[DFT-r2SCAN] tetragonal CaNiRuGe2 [I-4m2], Mo_Ru defect, 1 out of 5: density of states within about 0.4 eV of the Fermi level = 0.418 states/eV per atom
[DFT-r2SCAN] rhombohedral Ti3VTe8 [R-3m], 2D slab, 1 ML: work function = 5.06 eV
[DFT-PBEsol] trigonal ScHf3N2 [P-3m1], neutral N_i defect, supercell size: 36 atoms, reference: pure elements: formation energy = -4.00 eV
[WC] tetragonal Co5NiSe8 [I-4m2]: density of states within about 0.4 eV of the Fermi level = 0.716 states/eV per atom
[DFT-HSE06] (100)-oriented monoclinic InGa2Al3P6 surface [C2], thickness t = 5.9 Å: mean distance to the nearest neighbour = 2.355 Å, distance between the film's outermost nuclei = 4.536 Å, shortest distance between two atoms = 2.327 Å
[PBEsol+DMFT] (0001)-oriented hexagonal TaCo3 surface [P63/mmc], thickness t = 6.2 Å: largest lasting moment of a d shell in the paramagnet = 0.507 μB, largest instantaneous moment of a d shell = 1.506 μB, mass enhancement of the quasiparticles = 1.765
[r²SCAN+rVV10+SOC] trigonal In4Ga2As3Sb3 [P3m1], Cd_In defect (site 4 of 4), 1 out of 12: calculated gap between filled and empty levels = 0.000 eV
[DFT-r2SCAN] (110)-oriented monoclinic K3Sb2 surface [C2/c], thickness t = 6.4 Å: surface energy = 0.19 J/m2
[DFT-PBEsol] monoclinic Na3LiPtO4 [Cm]: volume = 12.7 Å³/atom
[DFT-HSE06] (010)-oriented orthorhombic In3Ga2P5 surface [Imm2], thickness t = 10.1 Å: surface energy = 0.73 J/m2
[DFT-r2SCAN] 9R-BaRuO3 [R-3m], Sn substituting for Ru (site 2 of 2), 1 in 6 (remark: doubtful: the average over energy may be far from the value at the Fermi level itself, and can even change the other way): density of states within about 0.4 eV of the Fermi level = 0.569 states/eV per atom
[PET-OMat-S (machine-learned potential)] monoclinic InAl3BP5 [Cm]: volume = 20.1 Å³/atom
[DFT-PBEsol] trigonal Zr2O [P312], neutral V_O defect (site 1 of 5), supercell size: 36 atoms, chemical potential limit: Zr-rich: formation energy = -0.32 eV
[WC] Se [Pm-3m], (111) surface, 9.7 Å film (remark: doubtful): density of states within about 0.2 eV of the Fermi level = 0.458 states/eV per atom
[PET-OMat-S (machine-learned potential)] hexagonal Zr5Ge4 [P63/mcm], neutral V_Ge defect (8-fold site), supercell size: 36 atoms, chemical potential limit: Zr-rich: formation energy = -0.89 eV
[DFT-r2SCAN] (100)-oriented tetragonal CaLa2ThN4 surface [I4/mmm], thickness t = 7.7 Å: surface energy = 0.78 J/m2
[optPBE-vdW] orthorhombic TiRhPdCu [Pmmm], Ta_Ti defect, 1 out of 8 (remark: doubtful: it includes the strain energy of another functional's geometry): substitution energy = 1.00 eV
[DFT-PBEsol] hexagonal CrMoPt6 [P-6m2]: spin polarisation near the Fermi level = 30.13 %, shear modulus (Hill average) = 92.71 GPa, Young's modulus (Hill average) = 250.1 GPa, highest zone-centre vibration of the computed cell = 203.9 cm⁻¹, Poisson's ratio (Hill average) = 0.349, longitudinal speed of sound in a polycrystal = 4.636 km/s
[MACE-MPA-0 (machine-learned potential)] orthorhombic Ta3VCo2 [Fmm2]: formation energy = -0.21 eV/atom
[optB88-vdW] (11-20)-oriented rhombohedral Mg2CdZnTe4 surface [R3m], thickness t = 9.0 Å: electron affinity = 3.55 eV
[rVV10] ZrTi3Te8 [R-3m]: formation energy = -0.67 eV/atom
[optPBE-vdW] CoNi3 [P4/mmm], (110) surface, 5.2 Å film: density of states within about 0.2 eV of the Fermi level = 1.567 states/eV per atom, spin polarisation near the Fermi level = -75.52 %, largest spin moment on one atom = 1.861 μB
[DFT-PBEsol] B20 RuGe [P213], Se_Ru defect, 1 out of 16: substitution energy = 2.65 eV
[r²SCAN+D3(BJ)-ATM] InGa2B2P5 [R3m], (11-20) surface, 5.4 Å film (remark: doubtful: the cells may differ in a second way, such as a distortion that only some of them made, so their differences needn't come from the stated change): surface energy = 0.67 J/m2
[DFT-r2SCAN] InGa3P2As2 [R3m]: calculated widest gap near the Fermi level = 0.649 eV, calculated gap between filled and empty levels = 0.649 eV
[DFT-HSE06] triclinic La8Ru3Pt2 [P-1], neutral Pt_La defect (site 2 of 4), 26-atom simulation cell: density of states within about 0.4 eV of the Fermi level = 0.490 states/eV per atom
[DFT-HSE06] hexagonal Hf3Pt2Ag3 [P-62m]: density of states within about 0.4 eV of the Fermi level = 0.381 states/eV per atom, shear modulus (Hill average) = 43.39 GPa, Young's modulus (Hill average) = 117.5 GPa, elastic constant C11 = 188.1 GPa, elastic constant C12 = 119.5 GPa, elastic constant C13 = 99.75 GPa
[SevenNet-0 (machine-learned potential)] cubic YTiF6 [Fm-3m]: volume = 18.2 Å³/atom
[DFT-r2SCAN] (100)-oriented monoclinic Ga4AlN3P2 surface [C2], thickness t = 15.4 Å: ionization potential = 5.61 eV
[r²SCAN+rVV10] orthorhombic TiMo3Se8 [Pmm2], P_Se defect (site 3 of 4), 1 out of 16: lattice constant a = 3.342 Å, lattice constant b = 12.76 Å, lattice constant c = 5.826 Å, mean distance from the doped site to its 3 nearest neighbours = 2.395 Å, change in volume per atom = -0.947 %
[DFT-PBEsol] (010)-oriented monoclinic Cd4HgS4Se surface [Cm], thickness t = 6.2 Å: surface energy = 0.40 J/m2
[DFT-PBEsol] tetragonal BaCaIr2N2 [P-4m2], Na_Ca defect, 1 out of 4 (remark: doubtful): substitution energy = 2.57 eV